Calculated properties

* (110)-oriented orthorhombic NiPt4Co2Fe3 surface [Pmm2, No. 25], slab thickness = 4.3 Å: HSE12s WF 4.73 eV
* orthorhombic W15Pd [Cmmm, No. 65], pair arrangement: intermediate: GFN1-xTB (tight binding) (remark: doubtful: it includes the strain energy of another functional's geometry) E_int of the pair (< 0 for attraction) 0.206 eV
* tetragonal Au2SeSO8 [P-4, No. 81]: DFT (r2SCAN) enthalpy of mixing ΔH_mix from the I-4 end members AuSO4 and AuSeO4 3.273 meV per atom
* MnFe2Ni [P3m1], (11-20) surface, 4.9 Å film: r2SCAN+rVV10 surface energy σ 2.10 J m-2
* Ca3N [P63/mcm], neutral H interstitial, 24-atom cell, Ca-rich: SOGGA (remark: doubtful: it includes the strain energy of another functional's geometry) E_f -0.61 eV
* hexagonal AlCu3 [P63/mmc, No. 194], neutral hydrogen in an interstitial position, supercell of 24 atoms: DFT (r2SCAN) largest displacement of a host atom 0.037 Å
* IrCu2Al9 [P4/mmm], neutral Al-on-Cu antisite, 48-atom cell, from the pure elements: MACE-MPA-0 (machine-learned potential) E_f 0.32 eV
* (010)-oriented orthorhombic WLa2N4 surface [Fddd, No. 70], slab thickness = 10.6 Å: HISS conduction band minimum below the vacuum level 2.52 eV
* cubic diyttrium carbide (Y2C) [Fd-3m, No. 227], (001) facet, slab thickness = 7.7 Å: DFT-PBEsol density of electronic states g(E) within roughly 0.2 eV on either side of the Fermi level 0.778 states/eV per atom
* NaScP2S6 [Fdd2], Hf substituting for Sc, 1 in 4: r2SCAN+D3(BJ)-ATM substitutional energy 1.93 eV
* rhombohedral ordered In0.2Ga0.8P [R3m, No. 160]: hybrid DFT (HSE06) calculated direct band gap 2.011 eV
* In7P4Sb3 [P1]: r2SCAN+SOC calculated E_gap (HOMO-LUMO) 0.062 eV
* Ga2Al5As4Sb3 [R3m], neutral Sb vacancy (site 3 of 3), 42-atom cell: DFT-PBEsol (remark: doubtful: it relaxed to a cell whose proportions differ from the given one's by over 8%) calculated E_gap (HOMO-LUMO) 0.000 eV
* Ba2SrCa [R3m]: DFT (r2SCAN) density of electronic states g(E) within roughly 0.2 eV on either side of the Fermi level 1.321 states/eV per atom, mean magnitude of the group velocity on the Fermi surface 2.394 10⁵ m/s
* tin arsenide (SnAs), atomically thin sheet: hybrid DFT (HSE06) length of lattice vector a 4.041 Å, separation of the outermost nuclei along the surface normal 5.271 Å
* cubic GaCa3N [Pm-3m, No. 221], phosphorus on the nitrogen site, 1/7 substitution: DFT (r2SCAN) (remark: doubtful: the average over energy may be far from the value at the Fermi level itself, and can even change the other way) density of electronic states g(E) within roughly 0.4 eV on either side of the Fermi level 0.639 states/eV per atom
* (110)-oriented tetragonal ordered Hf0.5Ti1.5Cu surface [P4mm, No. 99], slab thickness = 8.4 Å: HISS (remark: doubtful: it includes the strain energy of another functional's geometry) surface energy σ 2.22 J m-2
* orthorhombic Al2GaAs2Sb [Imm2, No. 44], silicon on the gallium site, 1/9 substitution: DFT (r2SCAN) length of lattice vector a 4.117 Å, unit-cell parameter b 12.44 Å, unit cell dimension c 5.813 Å, avg. dopant–NN distance (4 neighbors) 2.529 Å, change in average atomic volume -0.079 %
* rhombohedral AgNCO [R-3, No. 148], cobalt on the silver site, with 8.33% cobalt: hybrid DFT (HSE06) unit cell dimension c 5.713 Å, avg. dopant–NN distance (2 neighbors) 1.983 Å, change in average atomic volume -2.345 %
* tetragonal ordered Ba0.5Sr0.5TiSn2O6 [I4mm, No. 107]: DFT-PBEsol (remark: doubtful: the cell and its end members may not have kept one structure) enthalpy of mixing ΔH_mix from the P4mm end members BaTiSn2O6 and SrTiSn2O6 1.547 meV per atom
* tetragonal Ga3As2Sb [P-4m2, No. 115], neutral vacant arsenic site (site 3 of 3), 24 atoms per supercell, pure elements as reference: r2SCAN+D3(BJ) (remark: doubtful: it includes the strain energy of another functional's geometry) E_f 3.43 eV
* cubic Co4IrZr [F-43m, No. 216]: hybrid DFT (HSE06) density of electronic states g(E) within roughly 0.4 eV on either side of the Fermi level 0.610 states/eV per atom, degree of spin polarisation around EF -37.10 %, highest spin magnetic moment among all atomic sites 2.171 μB
* monoclinic Ta2Hf2C3 [C2/m, No. 12]: DFT-PBEsol (remark: without LO-TO splitting) highest Γ-point phonon frequency 713 1/cm
* ZnCd5SnO8 [Immm]: SevenNet-l3i5 (machine-learned potential) average volume per atom 13.9 Å³ per atom